| crystal | case | functional | remark | result |
|---|---|---|---|---|
| otherwise H-terminated 4H-SiC(112̄0) | reaction C2H4(g) → C2H4* (addition to dangling bonds; one C atom bonds to each site) at two top atoms that face each other across a trough (bare Si and bare C), lateral cell area of 1.07 nm² | RPBE//r2SCAN+rVV10 | not checked against measurements | E_rxn (product vs. separated reactants) -2.61 eV |
| Cl atom transfer from adsorbed AlCl₂ to the Al-terminated Ni₂Al₃(101̄1) surface, leaving AlCl* | - | optB88-vdW//rev-vdW-DF2 | this method puts whole depositions too far uphill | energy of reaction with all species adsorbed separately -0.46 eV |
| HCHO* → HCO* + H* on Si/Ti-terminated Ti₅Si₃(0001) | - | rev-vdW-DF2 | not checked against measurements; the program warned about an electronic state | energy of reaction with all species adsorbed separately -1.19 eV |
| Ge(110), with one H on each top Ge atom | etch step (*Ge)(*GeH)GeI2 + I(g) → (*Ge)GeI3 + *GeH• (I• breaking the Ge-Ge chain bond; once the site has reacted with 1 HI), 1.36 nm² cell | r2SCAN+rVV10 | not checked against measurements; other bonds change too; without the halogen atom's spin-orbit coupling | product energy with respect to the separated reactants -1.67 eV |
| Si(100)-(2×1):Cl with one Cl per dimer atom | etch step (*Si)2(*SiCl)SiCl → the surface without it + SiCl2(g) (SiCl2 leaving, with its neighbour's Cl; doped with As; As in place of a subsurface Si, two bonds from the site), 1.18 nm² slab model | HSE06-D3(BJ)//r2SCAN+rVV10 | r2SCAN+rVV10 missed its lab check on desorption; a state is metallic, and so sensitive to the k-mesh; for the first to leave a perfect terrace; for very heavy doping, and the dopant's effect is uncertain by about 0.1 eV; its electronic state is in doubt | reaction energy to separated products 5.12 eV |
| reaction Mo(CH2CHCH2)Cp(CO)2* + H* → Mo(CH2CHCH2)(CO)2* + CpH* on Mo(111) | - | r2SCAN+rVV10//rev-vdW-DF2 | this method puts whole depositions too far uphill | energy of reaction with all species adsorbed separately -0.35 eV |
| hydrogenated amorphous silicon, with 10% H (modelled as H12Si108) | reaction Si-H + H2S → Si-SH + H2 of one molecule with one Si-H bond, at one 1.5 Å bond picked as typical, with the attacked Si bonded to 1 H and 3 Si, and the leaving H to 1 Si | r2SCAN on r2SCAN+rVV10 geometries | the same calculation in r2SCAN+rVV10 missed its lab check on reaction energies; a learned potential made the glass; some cells of the glass have a lower form | energy of reaction (referenced to the free gas and pristine glass, with the byproduct desorbed to the gas phase, negative when favorable) 0.06 eV |
| amorphous Y2Si2O7 | reaction Si-O + HF → Si-F + H-O of one molecule with one Si-O bond, at one 1.57 Å bond picked for a low transition state, with the attacked Si bonded to 4 O, and the leaving O to 1 Si and 2 Y at angles of 125° and 140° to the bond | r2SCAN+rVV10 | this method missed its lab check on reaction energies; a learned potential made the glass; other bonds change too; the search is unsure in glasses with a metal; the attacked bond doesn't fully break | overall reaction energy from the free gas molecule and guest-free glass to the product (negative if downhill) -0.44 eV |
| NH₃* → NH₂* + H* on Ir(111) already carrying 7.8 × 10¹⁴ Cl adatoms/cm² | lateral cell area: 1.03 nm² | optB88-vdW//rev-vdW-DF2 | not checked against measurements; the layer rearranges into a higher form than its reference, and a lower one may exist; the search may have missed a lower arrangement of the layer | energy of reaction with all species adsorbed separately 1.45 eV |
| SiCl₂N(CH₃)₂* dissociation to SiClN(CH₃)₂* + Cl* over Si-terminated HfSi(210) (lattice constants b < c < a) | - | RPBE//rev-vdW-DF2 | not checked against measurements | energy of reaction with all species adsorbed separately -0.56 eV |
| the reaction CFO* → CF* + O* on Ru(0001) precovered with 9.8 O per nm² | 1.02 nm² cell | RPBE//rev-vdW-DF2 | not checked against measurements | energy of reaction with all species adsorbed separately 0.12 eV |
| Al(CH₃)F* splitting into AlF* and CH₃* on the (110) facet of D0₂₃-ZrAl₃, Al-terminated | - | r2SCAN+rVV10//rev-vdW-DF2 | this method puts whole depositions too far uphill | energy of reaction with all species adsorbed separately 0.61 eV |